First-principles data

Compound, Space group, Case, Theory, Result, measured
VMnFe4Si2, I41/amd, -, DFT (PBE), ρ 7.28 g/cm^3; energy relative to competing phases 10 meV/atom; cohesion energy 5.18 eV per atom; electronic density of states at the Fermi level N(E_F) 0.94 per eV per atom, -
LiBeN, P21/c, -, r2SCAN meta-GGA, ρ 2.10 g/cm^3; energy relative to competing phases 46 meV/atom; cohesion energy 4.34 eV per atom, -
MnZn2As2, Pmmn, -, r2SCAN+rVV10, ρ 5.62 g/cm^3; energy relative to competing phases 21 meV/atom; cohesion energy 2.85 eV per atom, -
Bi3Al2Te3Br6Cl3, Cm, NSP calculation, r2SCAN+D4, ρ 4.54 g/cm^3, -
Y3GaS6, Cmc21, -, r2SCAN meta-GGA, ρ 3.83 g/cm^3; energy relative to competing phases -8 meV/atom; cohesion energy 5.31 eV per atom, -
fluorite-type PtAl2, Fm-3m, -, r2SCAN meta-GGA, ρ 8.04 g/cm^3; energy relative to competing phases -30 meV/atom; cohesion energy 5.25 eV per atom; electronic density of states at the Fermi level N(E_F) 0.38 per eV per atom, density = 7.963 g/cm³ (X-ray)
Sr2MnGaO5, Pmn21, -, r2SCAN meta-GGA, ρ 5.10 g/cm^3; energy relative to competing phases 107 meV/atom; cohesion energy 5.16 eV per atom, -
CsZnAs, P63/mmc, -, r2SCAN+rVV10, ρ 5.04 g/cm^3; energy relative to competing phases -76 meV/atom; cohesion energy 2.41 eV per atom, -